At the LAK on r2SCAN geometries level, a Zn atom (neighbours O at 1.90, 2.01, 2.02 and 2.13 Å; nearest metal Zn at 2.85 Å; 3.02 Å from the defect) at an O vacancy (charge +1; the missing O was bonded to 2 Ga and 1 Zn; nearest metals Ga at 1.6 Å, Zn at 2.0 Å, Ga at 2.9 Å, Zn at 3.0 Å and Ga at 3.4 Å) in amorphous gallium-zinc oxide (1:5 Ga:Zn) (remark: not checked against measurements; a learned potential made the glass; the isotropic part lacks core polarization; this form is never the stable one in HSE06) shows an isotropic ⁶⁷Zn hyperfine coupling of -9.1 MHz, a principal ⁶⁷Zn hyperfine value (smallest in size) of -8.1 MHz, a principal ⁶⁷Zn hyperfine value (middle in size) of -9.4 MHz and a principal ⁶⁷Zn hyperfine value (largest in size) of -9.8 MHz. According to LAK on r2SCAN geometries, a Zn atom (neighbours O at 1.92, 1.99, 1.99 and 2.11 Å; H at 1.88 Å; nearest metal Zn at 2.78 Å; 1.88 Å from the defect) at interstitial H (charge 0; as H on metal; nearest metals Zn at 1.8 Å, Zn at 1.9 Å, In at 2.5 Å, Ga at 2.8 Å and Zn at 3.4 Å) in amorphous InGaZnO4 (cooled at 3 K/ps) (remark: a learned potential made the glass; the structure isn't a minimum in HSE06; the isotropic part lacks core polarization; this form is never the stable one in HSE06) has an isotropic ⁶⁷Zn hyperfine coupling of -38.3 MHz, a principal ⁶⁷Zn hyperfine value (smallest in size) of -26.4 MHz, a principal ⁶⁷Zn hyperfine value (middle in size) of -37.8 MHz and a principal ⁶⁷Zn hyperfine value (largest in size) of -50.6 MHz. At the HSE06 on r2SCAN geometries level, a Zn atom (neighbours O at 1.94, 1.98 and 2.05 Å; nearest metal Ga at 2.55 Å; 1.72 Å from the defect) at an O vacancy (charge +1; the missing O was bonded to 1 Ga and 2 Zn; nearest metals Ga at 1.6 Å, Zn at 1.7 Å, Zn at 2.6 Å, Ga at 3.0 Å and Zn at 3.7 Å) in amorphous In-Ga-Zn-O (In:Ga:Zn = 1:3:6) (remark: not checked against measurements; a learned potential made the glass; the isotropic part lacks core polarization; this form is never the stable one in HSE06) shows an isotropic ⁶⁷Zn hyperfine coupling of 318 MHz, a principal ⁶⁷Zn hyperfine value (smallest in size) of 303 MHz, a principal ⁶⁷Zn hyperfine value (middle in size) of 305 MHz and a principal ⁶⁷Zn hyperfine value (largest in size) of 345 MHz. At the DFT-r2SCAN level, a Zn atom (neighbours O at 1.91, 1.96, 1.99 and 2.17 Å; nearest metal Ga at 2.85 Å; 4.55 Å from the defect) at an O vacancy (charge +1; the missing O was bonded to 2 Ga and 1 Zn; nearest metals Ga at 1.8 Å, Zn at 2.5 Å, Ga at 2.7 Å, Zn at 3.6 Å and Ga at 3.7 Å) in amorphous gallium-zinc oxide (1:1 Ga:Zn) (remark: not checked against measurements; a learned potential made the glass; the isotropic part lacks core polarization; this form is never the stable one in HSE06) shows an isotropic ⁶⁷Zn hyperfine coupling of 12.7 MHz, a principal ⁶⁷Zn hyperfine value (smallest in size) of 12.1 MHz, a principal ⁶⁷Zn hyperfine value (middle in size) of 12.3 MHz and a principal ⁶⁷Zn hyperfine value (largest in size) of 13.6 MHz. At the LAK on r2SCAN geometries level, a Zn atom (neighbours O at 1.87, 1.87, 1.99 and 2.38 Å; nearest metal Zn at 2.75 Å; 4.68 Å from the defect) at an O vacancy (charge +1; the missing O was bonded to 1 Ga and 2 Zn; nearest metals Ga at 1.9 Å, Zn at 2.2 Å, Zn at 2.3 Å, Zn at 3.3 Å and Zn at 3.4 Å) in amorphous gallium-zinc oxide (1:2 Ga:Zn) (remark: not checked against measurements; a learned potential made the glass; the isotropic part lacks core polarization; this form is never the stable one in HSE06) shows an isotropic ⁶⁷Zn hyperfine coupling of 27.9 MHz, a principal ⁶⁷Zn hyperfine value (smallest in size) of 27.0 MHz, a principal ⁶⁷Zn hyperfine value (middle in size) of 27.3 MHz and a principal ⁶⁷Zn hyperfine value (largest in size) of 29.4 MHz. According to HSE06 on r2SCAN geometries, a Zn atom (neighbours O at 1.88, 1.91 and 1.94 Å; H at 1.73 Å; nearest metal Ga at 2.85 Å; 1.73 Å from the defect) at interstitial H (charge 0; as H on metal; nearest metals Zn at 1.7 Å, Zn at 2.0 Å, Ga at 2.6 Å, Ga at 3.3 Å and In at 3.3 Å) in amorphous In-Ga-Zn oxide (In:Ga:Zn = 1:1:2) (remark: a learned potential made the glass; the structure isn't a minimum in HSE06; the isotropic part lacks core polarization; this form is never the stable one in HSE06) has an isotropic ⁶⁷Zn hyperfine coupling of -54.3 MHz, a principal ⁶⁷Zn hyperfine value (smallest in size) of -37.7 MHz, a principal ⁶⁷Zn hyperfine value (middle in size) of -57.7 MHz and a principal ⁶⁷Zn hyperfine value (largest in size) of -67.6 MHz. At the HSE06 on r2SCAN geometries level, a Zn atom (neighbours O at 1.98, 2.02, 2.03 and 2.18 Å; nearest metal Zn at 2.92 Å; 2.1 Å from the defect) at an O vacancy (charge +1; the missing O was bonded to 4 Zn; nearest metals Zn at 1.9 Å, Zn at 2.1 Å, Zn at 2.3 Å, Zn at 2.4 Å and Zn at 3.4 Å) in amorphous indium-zinc oxide (1:3 In:Zn) (remark: not checked against measurements; a learned potential made the glass; the structure isn't a minimum in HSE06; it may ionize in a larger cell; the isotropic part lacks core polarization; this form is never the stable one in HSE06) shows an isotropic ⁶⁷Zn hyperfine coupling of 58.2 MHz, a principal ⁶⁷Zn hyperfine value (smallest in size) of 54.1 MHz, a principal ⁶⁷Zn hyperfine value (middle in size) of 56.4 MHz and a principal ⁶⁷Zn hyperfine value (largest in size) of 64.2 MHz. At the DFT-r2SCAN level, a Zn atom (neighbours O at 1.91, 1.97, 2.00 and 2.31 Å; nearest metal Ga at 2.82 Å; 2.06 Å from the defect) at an O vacancy (charge +1; the missing O was bonded to 2 Ga and 1 Zn; nearest metals Ga at 1.8 Å, Ga at 1.8 Å, Zn at 2.1 Å, Ga at 2.9 Å and Zn at 3.5 Å) in amorphous In-Ga-Zn-O (In:Ga:Zn = 1:3:2) (remark: not checked against measurements; a learned potential made the glass; the isotropic part lacks core polarization; this form is never the stable one in HSE06) shows an isotropic ⁶⁷Zn hyperfine coupling of -10.8 MHz, a principal ⁶⁷Zn hyperfine value (smallest in size) of -3.0 MHz, a principal ⁶⁷Zn hyperfine value (middle in size) of -14.3 MHz and a principal ⁶⁷Zn hyperfine value (largest in size) of -15.1 MHz. According to LAK on r2SCAN geometries, the metal with the most spin at interstitial H (charge 0; with a neutral H atom or a hole on O) in amorphous In-Ga-Zn-O (In:Ga:Zn = 5:1:6) (remark: a learned potential made the glass; the isotropic part lacks core polarization; such forms are almost never the stable ones; most sites ionize in HSE06) has an isotropic ⁶⁷Zn hyperfine coupling (mean over 9 sites where that is Zn) of -39.0 MHz, an isotropic ⁶⁷Zn hyperfine coupling (lowest of 9 sites where that is Zn) of -82.0 MHz, an isotropic ⁶⁷Zn hyperfine coupling (highest of 9 sites where that is Zn) of 5.0 MHz, a scatter (1σ) of the isotropic ⁶⁷Zn hyperfine coupling (over 9 sites where that is Zn) of 25 MHz, an isotropic ⁶⁷Zn hyperfine coupling (mean over the 3 sites where it's bonded to 3 O and 1 H) of -17.0 MHz and an isotropic ⁶⁷Zn hyperfine coupling (mean over the 6 sites where it's bonded to 4 O and 1 H) of -50.0 MHz. According to HSE06 on r2SCAN geometries, a Zn atom (neighbours O at 1.93, 1.98, 2.01 and 2.11 Å; H at 1.67 Å; nearest metal In at 2.95 Å; 1.67 Å from the defect) at interstitial H (charge 0; as H on metal; nearest metals Zn at 1.7 Å, Zn at 1.7 Å, Zn at 2.4 Å, Zn at 2.5 Å and Zn at 2.9 Å) in amorphous indium-zinc oxide (1:5 In:Zn) (remark: a learned potential made the glass; the structure isn't a minimum in HSE06; the isotropic part lacks core polarization; this form is never the stable one in HSE06) has an isotropic ⁶⁷Zn hyperfine coupling of -53.7 MHz, a principal ⁶⁷Zn hyperfine value (smallest in size) of -33.1 MHz, a principal ⁶⁷Zn hyperfine value (middle in size) of -59.6 MHz and a principal ⁶⁷Zn hyperfine value (largest in size) of -68.5 MHz. According to DFT-r2SCAN, a Zn atom (neighbours O at 1.90, 1.92 and 1.96 Å; nearest metal In at 2.86 Å; 3.41 Å from the defect) at an O vacancy holding one H (charge 0; as H on metal; the missing O was bonded to 4 Zn; nearest metals Zn at 1.7 Å, Zn at 1.8 Å, Zn at 2.3 Å, Zn at 3.2 Å and Zn at 3.4 Å) in amorphous indium-zinc oxide (1:2 In:Zn) (remark: not checked against measurements; a learned potential made the glass; the isotropic part lacks core polarization; this form is never the stable one in HSE06) has an isotropic ⁶⁷Zn hyperfine coupling of -22.7 MHz, a principal ⁶⁷Zn hyperfine value (smallest in size) of -20.6 MHz, a principal ⁶⁷Zn hyperfine value (middle in size) of -20.7 MHz and a principal ⁶⁷Zn hyperfine value (largest in size) of -26.7 MHz. According to LAK on r2SCAN geometries, a Zn atom (neighbours O at 1.88, 1.97 and 2.04 Å; nearest metal Zn at 2.82 Å; 2.09 Å from the defect) at an O vacancy (charge +1; the missing O was bonded to 1 In, 1 Ga and 2 Zn; nearest metals Zn at 2.1 Å, Zn at 2.1 Å, In at 2.5 Å, Ga at 2.9 Å and Ga at 3.2 Å) in amorphous In-Ga-Zn-O (In:Ga:Zn = 3:1:2) (remark: not checked against measurements; a learned potential made the glass; it may ionize in a larger cell; the isotropic part lacks core polarization; this form is never the stable one in HSE06) has an isotropic ⁶⁷Zn hyperfine coupling of 161 MHz, a principal ⁶⁷Zn hyperfine value (smallest in size) of 153 MHz, a principal ⁶⁷Zn hyperfine value (middle in size) of 154 MHz and a principal ⁶⁷Zn hyperfine value (largest in size) of 176 MHz. At the HSE06 on r2SCAN geometries level, a Zn atom (neighbours O at 1.95, 1.95, 1.97 and 2.06 Å; H at 2.03 Å; nearest metal Zn at 2.92 Å; 2.03 Å from the defect) at interstitial H (charge 0; as H on metal; nearest metals Zn at 2.0 Å, Zn at 2.1 Å, Ga at 2.8 Å, Zn at 2.9 Å and Ga at 3.0 Å) in amorphous In-Ga-Zn-O (In:Ga:Zn = 2:2:1) (remark: a learned potential made the glass; the isotropic part lacks core polarization; this form is never the stable one in HSE06) shows an isotropic ⁶⁷Zn hyperfine coupling of -33.6 MHz, a principal ⁶⁷Zn hyperfine value (smallest in size) of -27.4 MHz, a principal ⁶⁷Zn hyperfine value (middle in size) of -35.2 MHz and a principal ⁶⁷Zn hyperfine value (largest in size) of -38.3 MHz. At the LAK on r2SCAN geometries level, the metal with the most spin at interstitial H (charge 0; with a neutral H atom or a hole on O) in amorphous In-Ga-Zn-O (In:Ga:Zn = 1:2:1) (remark: a learned potential made the glass; the isotropic part lacks core polarization; such forms are almost never the stable ones; some sites aren't minima in HSE06; some sites ionize in HSE06) shows an isotropic ⁶⁷Zn hyperfine coupling (mean over 7 sites where that is Zn) of -30.0 MHz, an isotropic ⁶⁷Zn hyperfine coupling (lowest of 7 sites where that is Zn) of -53.0 MHz, an isotropic ⁶⁷Zn hyperfine coupling (highest of 7 sites where that is Zn) of 18.0 MHz and a scatter (1σ) of the isotropic ⁶⁷Zn hyperfine coupling (over 7 sites where that is Zn) of 25 MHz. According to DFT-r2SCAN, a Zn atom (neighbours O at 1.92, 1.96, 1.97 and 1.98 Å; nearest metal Ga at 2.87 Å; 4.61 Å from the defect) at an O vacancy (charge +1; the missing O was bonded to 3 Ga; nearest metals Ga at 1.6 Å, Ga at 1.9 Å, Ga at 2.1 Å, Zn at 3.2 Å and Ga at 3.2 Å) in amorphous gallium-zinc oxide (2:1 Ga:Zn) (remark: not checked against measurements; a learned potential made the glass; the isotropic part lacks core polarization; this form is never the stable one in HSE06) has an isotropic ⁶⁷Zn hyperfine coupling of 9.8 MHz, a principal ⁶⁷Zn hyperfine value (smallest in size) of 8.3 MHz, a principal ⁶⁷Zn hyperfine value (middle in size) of 8.9 MHz and a principal ⁶⁷Zn hyperfine value (largest in size) of 12.4 MHz.